PuSr₂O₅ (C2/c, #15); r²SCAN+U; net magnetic moment μ: 0.00 μ_B/atom